DFT results

When tetragonal PaSiO<sub>4</sub> (space group I4<sub>1</sub>/amd, no. 141) is calculated with HSE06, the calculated min. direct gap is 2.47 eV. We ran the RPA on formation and cohesion (on PBEsol's orbitals) on tetragonal MgPt<sub>2</sub>Ga (space group P4/mmm, no. 123) and found that its E<sub>f</sub> (RPA) is -0.80 eV/atom.